Simulation summary

EuTa2S6 (P-31m) was studied in r²SCAN, where its largest atomic moment equals 6.74 μB, its magnetisation equals 0.38 T and its lead of parallel spins over the best other order equals 4 meV per magnetic atom.

Within r²SCAN+U, CaMgV2O4 (R-3m) is found to have a volume of 11 Å³/atom.

Within r²SCAN+rVV10, ScInHfS5 (R3m) is found to have an energy of formation of -1.6 eV/atom.

Ba3RhSe5 (P-1) was studied in r²SCAN, where its volume equals 31 Å³/atom.